According to DFT-r2SCAN, near-interface O vacancy in HfO<sub>2</sub>/GaAs(110) (interface 1 (upper GaAs(110) against HfO<sub>2</sub>) + 5.4 Å into a-HfO<sub>2</sub>, site with 3 bonded Hf) (remark: one site in one model; the glass itself may hold the carrier; not converged with the cell's size; a lower structure may be missing; the same calculation in HSE06 missed its lab check) has a +2/0 CTL relative to the GaAs VBM of 0.84 eV.